At the HSE06 ΔSCF on r2SCAN+rVV10 geometries level, a C atom (bonded to 3 H and C; one of 2 alike) of intact adsorbed iPrOH on bare In0.5Ga0.5As (110) substrate (surface concentration Γ = 0.69 nm⁻²) (remark: not checked against measurements; the alloy is an ordered stand-in) shows a C 1s CLS referenced to C bonded to 3 H and C in the free iPrOH molecule, mean of 2 such atoms of -0.48 eV.

At the HSE06 ΔSCF on r2SCAN+rVV10 geometries level, a C atom (in C4H10Al; bonded to 2 H, C and Al; C-C 1.54 Å, C-Al 1.97 Å) of reacted AlEt3 (split into C4H10Al (on O) and C2H5 (on Zn)) on (0001) face of wurtzite-structure ZnO after hydroxylation, carrying 5.6 OH bridges per nm² (surface concentration Γ = 0.92 nm⁻²) (remark: not checked against measurements; the slab has an unscreened polarization field; other products may be lower) shows a C 1s binding energy shift relative to C bonded to 2 H, C and Al in gas-phase triethylaluminum of -2.70 eV.

At the PBEsol ΔSCF on r2SCAN+rVV10 geometries level, a C atom (bonded to 3 H and Si; one of 3 alike) of intact adsorbed trimethyl(pyrrolidino)silane on pristine tungsten (110) substrate (surface concentration Γ = 0.88 nm⁻²) (remark: not checked against measurements) shows a core-level C 1s binding-energy shift (relative to C bonded to 3 H and Si in gaseous SiMe3(NC4H8), after adding the adsorbate-free surface's work function) of -0.49 eV.

At the r2SCAN ΔSCF on r2SCAN+rVV10 geometries level, a C atom (bonded to O and Co, and to 3 Ru of the surface; one of 4 alike) of intact adsorbed dicobalt hexacarbonyl tert-butylacetylene on pristine ruthenium (0001) substrate (surface concentration Γ = 0.63 nm⁻²) (remark: not checked against measurements; partly dissociated, with a bond stretched by over 18%) shows a core-level C 1s binding-energy shift (relative to C bonded to O and Co in gaseous CCTBA, a mean over 6 such atoms, after adding the adsorbate-free surface's work function) of -2.94 eV, an initial-state part of the C 1s shift (relative to C bonded to O and Co in gaseous CCTBA, a mean over 6 such atoms, after adding the adsorbate-free surface's work function) of 0.15 eV and a final-state (screening) part of the C 1s shift (relative to C bonded to O and Co in gaseous CCTBA, a mean over 6 such atoms, after adding the adsorbate-free surface's work function) of -3.09 eV.

According to RPBE ΔSCF on r2SCAN+rVV10 geometries, a C atom (in CH3Zn; bonded to 3 H and Zn) of reacted ZnMe2 (split into CH3Zn (on Mo) and CH3 (on Mo)) on pristine molybdenum (110) substrate (surface concentration Γ = 0.89 nm⁻²) (remark: not checked against measurements; other products may be lower; a charge-transfer final state, so the main line may lie higher) has a ΔBE(C 1s) + Φ(adsorbate-free surface), relative to C coordinated to 3 H and one Zn in gaseous ZnMe2 of -2.08 eV.

According to HSE06 ΔSCF on r2SCAN+rVV10 geometries, a C atom (bonded to 2 H, N and C; one of 4 alike) of intact adsorbed SiH2(NEt2)2 on bare MgO (100) substrate (surface concentration Γ = 0.57 nm⁻²) (remark: not checked against measurements) has a C 1s binding energy shift relative to the C bonded to 2 H, N and C in SiH2(NEt2)2 vapor of -1.25 eV.

According to r2SCAN ΔSCF on r2SCAN+rVV10 geometries, a C atom (bonded to 3 H and N; C-N 1.46 Å) of intact adsorbed Hf(NMe2)4 on clean monoclinic ZrO2(-111) slab (surface concentration Γ = 0.75 nm⁻²) (remark: not checked against measurements) has a C 1s CLS referenced to C bonded to 3 H and N in free Hf(NMe2)4, average of 8 like atoms of -0.24 eV, a ground-state (initial-state) contribution to the C 1s binding-energy shift relative to C bonded to 3 H and N in gaseous Hf(NMe2)4, averaged over 8 such atoms of 1.18 eV and a C 1s core-level shift, final-state (screening) term, referenced to the average over 8 C bound to 3 H and N in gaseous TDMAH of -1.42 eV.

At the PBEsol ΔSCF on r2SCAN+rVV10 geometries level, a C atom (in C2H5Zn; bonded to 2 H, C and Zn) of the adsorbed product of the step O-H* + ZnEt2 → O-ZnEt* + C2H6 on hydroxylated m-HfO2(-111) termination (per nm²: 2.3 terminal OH, 2.3 μ-OH, 2.3 H2O) (surface concentration Γ = 0.76 nm⁻²) (remark: not checked against measurements; the product may have lower forms) shows a core-level binding-energy shift of C 1s with respect to C bonded to 2 H, C and Zn in ZnEt2 vapor of -0.95 eV.

According to r2SCAN ΔSCF on r2SCAN+rVV10 geometries, a C atom (bonded to 2 H, C and S) of intact adsorbed EtSH on clean α-Al2O3(1-102) slab (surface concentration Γ = 0.82 nm⁻²) (remark: not checked against measurements; at best metastable, as a reacted form is lower) has a core-level binding-energy shift of C 1s with respect to C bonded to 2 H, C and S in EtSH vapor of -0.17 eV, an initial-state part of the C 1s shift (relative to C bonded to 2 H, C and S in gaseous EtSH) of 0.93 eV and a final-state (screening) part of the C 1s shift (relative to C bonded to 2 H, C and S in gaseous EtSH) of -1.10 eV.

At the r2SCAN ΔSCF on r2SCAN+rVV10 geometries level, a C atom (in C2H6N; bonded to 3 H and N; one of 2 alike) of the adsorbed product of the step SiMe3(NMe2) → SiMe3* + NMe2* on clean (0001) surface of α-quartz SiO2, reconstructed into siloxane bridges (surface concentration Γ = 0.70 nm⁻²) (remark: not checked against measurements; the product may have lower forms) shows a XPS chemical shift of C 1s with respect to C bonded to 3 H and one N in gaseous (dimethylamino)trimethylsilane of -0.09 eV, an initial-state contribution to ΔEB(C 1s), referenced to the C site with one N and 3 H neighbors in (CH3)3SiN(CH3)2(g) of 0.73 eV and a final-state component of the C 1s CLS vs C bonded to 3 H and N in Me3SiNMe2(g) of -0.82 eV.

At the RPBE ΔSCF on r2SCAN+rVV10 geometries level, a C atom (in CO; bonded to O, and to Ti of the surface) of the adsorbed product of the step CCTBA → CO* + C11H10Co2O5* (CCTBA dissociates at its Co-C bond) on bare TiN (100) substrate (surface concentration Γ = 0.86 nm⁻²) (remark: not checked against measurements; the product may have lower forms) shows a core-level C 1s binding-energy shift (relative to C bonded to O and Co in gaseous CCTBA, a mean over 6 such atoms, after adding the adsorbate-free surface's work function) of -4.56 eV.

According to r2SCAN ΔSCF on HSE06 geometries, a C atom (bonded to 4 Si at 1.86 to 1.90 Å; 3.2 Å from the defect's centre; 6.8 Å into the 4H-SiC from the other interface) at Si on C's site (charge 0; 6.8 Å into the 4H-SiC from the interface) in a stack of SiO2/4H-SiC(11-20) (remark: atoms' shifts narrowly missed their lab check; one small model of the interface) has a C 1s core-level shift (CLS) referenced to the average binding energy inside the 4H-SiC with the defect absent of -0.01 eV.

According to r2SCAN ΔSCF on r2SCAN+rVV10 geometries, a C atom (bonded to H, N and 2 C; one of 2 alike) of intact adsorbed SiH3(NiPr2) on Si(100)-p(2×2) (clean, buckled dimers) (surface concentration Γ = 0.85 nm⁻²) (remark: not checked against measurements; at best metastable, as a reacted form is lower) has a core-level C 1s binding-energy shift (relative to C bonded to H, N and 2 C in gaseous SiH3(NiPr2)) of -0.20 eV.

At the RPBE ΔSCF on r2SCAN+rVV10 geometries level, a C atom (bonded to 3 H and C; one of 2 alike) of intact adsorbed acetylacetone (enol) on Ir(111) surface with a 1/4 ML (2×2) oxygen overlayer in fcc hollow sites (surface concentration Γ = 0.98 nm⁻²) (remark: not checked against measurements; a bond of the surface opens) shows a core-level C 1s binding-energy shift (relative to C bonded to 3 H and C in gaseous Hacac, a mean over 2 such atoms, after adding the adsorbate-free surface's work function) of -1.23 eV.

According to PBEsol ΔSCF on r2SCAN+rVV10 geometries, a C atom (bonded to 3 H and C; C-C 1.52 Å) of intact adsorbed iPrOH on uncovered (111) face of In2O3 in its bixbyite form (surface concentration Γ = 0.56 nm⁻²) (remark: not checked against measurements) has a core-level C 1s binding-energy shift (relative to C bonded to 3 H and C in gaseous iPrOH, 1.52 Å from its heavy neighbour) of -0.63 eV.

At the RPBE ΔSCF on r2SCAN+rVV10 geometries level, a C atom (bonded to 3 C and Ru) of intact adsorbed Ru(EtCp)2 on pristine rhodium (111) substrate (surface concentration Γ = 1.01 nm⁻²) (remark: not checked against measurements; partly dissociated, with a bond stretched by over 18%; a charge-transfer final state, so the main line may lie higher) shows a core-level C 1s binding-energy shift (relative to C bonded to 3 C and Ru in gaseous Ru(EtCp)2, after adding the adsorbate-free surface's work function) of -0.24 eV.

At the PBEsol ΔSCF on r2SCAN+rVV10 geometries level, a C atom (in C2H5Zn; bonded to 3 H and C) of the adsorbed product of the step S-H* + ZnEt2 → S-ZnEt* + C2H6 on (2×1)-reconstructed Ge(100) surface with one Ge–SH and one Ge–H per dimer, all Ge–SH on the same side of the row (surface concentration Γ = 0.78 nm⁻²) (remark: not checked against measurements; the product may have lower forms) shows a shift in C 1s core-electron binding energy from that of C bonded to 3 H and C in gas-phase ZnEt2 of -1.05 eV.

According to r2SCAN ΔSCF on r2SCAN+rVV10 geometries, a C atom (in C8H26N4Zr; bonded to 3 H and N; one of 8 alike) of reacted Zr(NMe2)4 (turned into C8H26N4Zr (with H2 from the slab, on O)) on hydroxylated anatase TiO2(001) at a terminal OH coverage of 4.7 nm⁻² (surface concentration Γ = 0.78 nm⁻²) (remark: not checked against measurements; the real surface's full reconstruction is left out; other products may be lower) has a C 1s chemical shift relative to C bonded to 3 H and N in gaseous tetrakis(dimethylamido)zirconium, averaged over 8 such atoms of 0.30 eV, an initial-state part of the C 1s shift (relative to C bonded to 3 H and N in gaseous Zr(NMe2)4, a mean over 8 such atoms) of 1.19 eV and a ΔEFS(C 1s) relative to C bonded to 3 H and N in gaseous Zr(NMe2)4, averaged over 8 such atoms of -0.89 eV.

At the HSE06 ΔSCF on r2SCAN+rVV10 geometries level, a C atom (bonded to 2 H, N and C; C-N 1.49 Å, C-C 1.52 Å) of intact adsorbed SiH2(NEt2)2 on bare β-Si3N4(0001) (coverage 0.67 per nm²) (remark: not checked against measurements; the surface is metastable, as it has a lower form; partly dissociated, with a bond stretched by over 18%; at best metastable, as a reacted form is lower) shows a C 1s binding energy shift relative to the C bonded to 2 H, N and C in SiH2(NEt2)2 vapor of -0.38 eV.

At the PBEsol ΔSCF on r2SCAN geometries level, the Ti-C pair (Ti_Si–C_Si) in 4H-SiC (4H polytype, charge 0, on the Si site with 4 C at 1.88 to 1.89 Å, atom: C with 3 Si at 1.86 Å and 1 Ti at 2.02 Å, 2.0 Å from the defect) (remark: such values missed their lab check) shows a ΔEB(C 1s) relative to the same site in the perfect lattice of -0.51 eV and a C 1s core-level binding energy shift relative to the average over C sites in the perfect crystal of -0.54 eV.

At the r2SCAN ΔSCF on r2SCAN+rVV10 geometries level, a C atom (in C5H5Co; bonded to H, 2 C and Co; one of 5 alike) of the adsorbed product of the step Co(C5H5)(CO)* → Co(C5H5)* + CO* (earlier: CoCp(CO)2 dissociates at its bond to CO) on pristine platinum (111) substrate (surface concentration Γ = 0.94 nm⁻²) (remark: not checked against measurements; the program warned about the relaxation's electronic state; the product may have lower forms) shows a core-level C 1s binding-energy shift (relative to C bonded to H, 2 C and Co in gaseous CoCp(CO)2, after adding the adsorbate-free surface's work function) of -1.18 eV, an initial-state part of the C 1s shift (relative to C bonded to H, 2 C and Co in gaseous CoCp(CO)2, after adding the adsorbate-free surface's work function) of 1.10 eV and a final-state (screening) part of the C 1s shift (relative to C bonded to H, 2 C and Co in gaseous CoCp(CO)2, after adding the adsorbate-free surface's work function) of -2.28 eV.

At the RPBE ΔSCF on r2SCAN+rVV10 geometries level, a C atom (in C6H6N; bonded to H and 2 C, and to 2 Co of the surface) of the adsorbed product of the step aniline → NHPh* + H* (aniline dissociates at a bond to H) on pristine cobalt (0001) substrate (surface concentration Γ = 1.19 nm⁻²) (remark: not checked against measurements; the product may have lower forms) shows a core-level C 1s binding-energy shift (relative to C bonded to H and 2 C in gaseous aniline, C-C 1.39 to 1.40 Å, after adding the adsorbate-free surface's work function) of -0.35 eV.

At the r2SCAN ΔSCF on r2SCAN+rVV10 geometries level, a C atom (in C2H8AlN2; bonded to 3 H and C) of the adsorbed product of the step N-AlEt2* + N2H4 → N-AlEt(NHNH2)* + C2H6 (earlier: AlEt3 monomer binds at N-H and loses Et as C2H6) on AlN(10-10) with coadsorbed NH2 and H, one on each first-layer Al and N atom, respectively (surface concentration Γ = 1.08 nm⁻²) (remark: not checked against measurements; the product may have lower forms) shows a shift in carbon 1s binding energy from that of carbon bonded to 3 H and one C in the gas-phase AlEt3 monomer of -1.42 eV, a ΔEi of the C 1s level w.r.t. C bonded to 3 H and C in gaseous AlEt3 of -0.35 eV and a screening contribution to the C 1s CLS with respect to C bonded to 3 H and C in AlEt3(g) of -1.07 eV.

According to HSE06 ΔSCF on r2SCAN+rVV10 geometries, a C atom (bonded to H and 2 C) of intact adsorbed acetylacetone (enol) on buckled-dimer Si0.5Ge0.5(100)p(2×2) surface without adsorbates (surface concentration Γ = 0.82 nm⁻²) (remark: not checked against measurements; one random arrangement of the alloy) has a C 1s core-level shift with respect to the C bound to H and 2 C atoms in gaseous Hacac of -1.22 eV.